Within r²SCAN, Br substituting for S (4-fold site) in V3S4 [P63/m] (6.25% Br) is found to have a density of states within about 0.4 eV of the Fermi level of 0.453 states/eV per atom.

Within PBEsol, WN [Pm-3m] is found to have a density of states within about 0.4 eV of the Fermi level of 0.295 states/eV per atom.

Within v2-sregTM, CaNiCu4 [P-6m2] is found to have a density of states within about 0.4 eV of the Fermi level of 0.375 states/eV per atom.

Within PBEsol, Nb2O3 [C2/c] is found to have a density of states within about 0.4 eV of the Fermi level of 0.276 states/eV per atom.

TiSb3P [Pm] was studied in vdW-DF-cx, where its density of states within about 0.4 eV of the Fermi level equals 0.626 states/eV per atom.

Hf4Ti2CN5 [P3m1] was studied in mBEEF, where its density of states within about 0.4 eV of the Fermi level equals 0.298 states/eV per atom.

Within LDA, Ti-site Na (Na_Ti) (7-fold site) in Ti5Se4 [I4/m] (20% Na substitution) is found to have a density of states within about 0.4 eV of the Fermi level of 0.831 states/eV per atom.

Within BEEF-vdW, an atomically thin sheet of Sb3Se4 (remark: doubtful) is found to have a density of states within about 0.4 eV of the Fermi level of 0.386 states/eV per atom.

Within r2SCAN+D3(BJ), a neutral S-on-Te antisite in VSnS3Te [P3m1] (24-atom cell) is found to have a density of states within about 0.4 eV of the Fermi level of 0.315 states/eV per atom, a spin polarisation near the Fermi level of 71.76 %, a net spin moment of the cell of 4.649 μB and a largest spin moment on one atom of 1.419 μB.

The neutral Te vacancy (V_Te) (site 1 of 4) in TiPt3Te8 [P-3m1] (periodic cell with 36 atoms) was studied in HSE06+D3(BJ), where its density of states within about 0.4 eV of the Fermi level equals 0.360 states/eV per atom.

Sr2Pt2Sn [P-1] was studied in HSE12, where its density of states within about 0.4 eV of the Fermi level equals 0.382 states/eV per atom.

Within rMS-RPBEl, P substituting for Te in ScTeSe [Cmcm] (8.33% P) is found to have a density of states within about 0.4 eV of the Fermi level of 0.201 states/eV per atom.

Fe-site Mn (Mn_Fe) in ScCoFeSi2 [I-4m2] (site fraction 1/5) was studied in PBEsol, where its density of states within about 0.4 eV of the Fermi level equals 0.654 states/eV per atom, its spin polarisation near the Fermi level equals -7.41 %, its net spin moment of the cell equals 1.801 μB and its largest spin moment on one atom equals 1.772 μB.

A neutral In-on-Pd antisite in PtPd4InGe [P4/mmm] (28-atom cell) was studied in MS-B86bl, where its density of states within about 0.4 eV of the Fermi level equals 0.221 states/eV per atom.

Within HSE12, Ni-site Pt (Pt_Ni) in YbNi2Si2 [I4/mmm] (site fraction 1/10) is found to have a density of states within about 0.4 eV of the Fermi level of 0.418 states/eV per atom.

The neutral Ti vacancy (V_Ti) in TiCuAl [P-6m2] (periodic cell with 36 atoms) was studied in HSE06, where its density of states within about 0.4 eV of the Fermi level equals 0.539 states/eV per atom.

BaCuSi [P-6m2] was studied in optB88-vdW, where its density of states within about 0.4 eV of the Fermi level equals 0.741 states/eV per atom.

Ba2SrReO6 [C2/m] was studied in r2SCAN+rVV10, where its density of states within about 0.4 eV of the Fermi level equals 0.518 states/eV per atom.

Within rVV10, Nb-site Ga (Ga_Nb) (next to 3 S and 3 Se) in Nb2Sn2S7Se [P3m1] (site fraction 1/6) is found to have a density of states within about 0.4 eV of the Fermi level of 0.305 states/eV per atom.

NbSn2S5Se [P1] was studied in rVV10, where its density of states within about 0.4 eV of the Fermi level equals 0.274 states/eV per atom.

Within HSE06, Cu-site Fe (Fe_Cu) in Zr3NiCu2Al3 [P31m] (site fraction 1/6) is found to have a density of states within about 0.4 eV of the Fermi level of 0.412 states/eV per atom.

Within r²SCAN, Nb2VMoCr8 [P-4m2] is found to have a density of states within about 0.4 eV of the Fermi level of 1.163 states/eV per atom and an energy of mixing from NbVCr4 and NbMoCr4 in the F-43m structure of 0.078 meV/atom.

Within SCAN+rVV10, a neutral N vacancy in Ca9Bi3N2 [P-3m1] (28-atom cell) is found to have a density of states within about 0.4 eV of the Fermi level of 0.461 states/eV per atom.

B substituting for P in BaIrP [P213] (1 in 8) was studied in r2SCAN+SOC, where its density of states within about 0.4 eV of the Fermi level equals 0.434 states/eV per atom.

Within r²SCAN, Sc8GaB18 [R-3m] (widely separated impurity pair) is found to have a density of states within about 0.4 eV of the Fermi level of 0.252 states/eV per atom and an interaction energy of the pair (negative for attraction) of 0.151 eV.

Within r²SCAN, neutral Zr on the Co site (Zr_Co) in B2 ZrCo [Pm-3m] (periodic cell with 32 atoms) (remark: not the ground state) is found to have a density of states within about 0.4 eV of the Fermi level of 0.700 states/eV per atom and a spin polarisation near the Fermi level of 39.23 %.

Ni3GeSe4 [Amm2] was studied in r²SCAN, where its density of states within about 0.4 eV of the Fermi level equals 0.792 states/eV per atom.

Ta substituting for Nb (site 1 of 2) in Ti3Nb2W2N7 [P3m1] (16.7% Ta) was studied in r2SCAN+SOC, where its density of states within about 0.4 eV of the Fermi level equals 0.352 states/eV per atom.

The neutral Te vacancy (V_Te) (site 2 of 2) in Co2Te2ClBr [Pmm2] (periodic cell with 24 atoms) was studied in LDA (remark: doubtful), where its density of states within about 0.4 eV of the Fermi level equals 1.048 states/eV per atom.

O-site P (P_O) (4-fold site) in PtAgBi2O6 [R3] (site fraction 1/18) was studied in PBEsol (remark: doubtful: the average over energy may be far from the value at the Fermi level itself, and can even change the other way), where its density of states within about 0.4 eV of the Fermi level equals 0.269 states/eV per atom.

Mg2Ni3B [R-3m] was studied in r2SCAN-L, where its density of states within about 0.4 eV of the Fermi level equals 0.471 states/eV per atom.

Within rMS-RPBEl, Ta substituting for Y in ThSi2-type YSi2 [I41/amd] (1 in 10) is found to have a density of states within about 0.4 eV of the Fermi level of 0.410 states/eV per atom.